Simulation summary

compound; space group; system; method; result; experiment
ilmenite-type CuO₃V; R3̄; -; r²SCAN; "high-frequency relative permittivity 17.60; lowest zone-centre optical mode frequency 122 cm⁻¹; max. Gamma-point phonon frequency (incl. LO/TO splitting) 711 cm⁻¹; average frequency of the IR-active modes 257 cm⁻¹"; -
O₂Te; Pmc2₁; -; r2SCAN+rVV10; formation energy per atom -1.1 eV/atom; O2Te (P41212): formation enthalpy -77.69 kcal/mol, or -1.123 eV/atom (298 K)
TiNbRu2; Fm-3m; -; linear response in PBEsol; λ 1.44; -
Be₂Ru; P6̄2m; -; r²SCAN; "calculated density 6.26 g/cm3; signed distance to the hull of all other phases (positive above) 449 meV atom⁻¹; atomization energy per atom 4.61 eV/atom; N(EF) 0.46 per eV per atom"; -
NbSe; P6̄m2; -; phonons alone in PBEsol, at 300 K; electron MFP at room temperature 4.6 nm; -
Tl2SrF4; P-3m1; -; r²SCAN; net magnetization 0.0 μB/atom; -
zircon-type AsO₄Sc; -; -; HSE; formation energy per atom -2.4 eV/atom; -
inverse perovskite Ba₃OSi; -; temperature: 300; Boltzmann equation in PET-MAD, on a structure that the potential relaxed and DFT didn't; "proportion of lattice thermal conductivity due to interband phonon tunnelling at room temperature (Boltzmann transport, machine-learned interatomic potential) 20 %; 4ph share of the total scattering rate of heat-carrying phonons at room temperature (phonon BTE with an ML potential) 14 %; thermal-conductivity-weighted median phonon mean free path at room temperature from the BTE with a machine-learning interatomic potential 5.7 nm"; -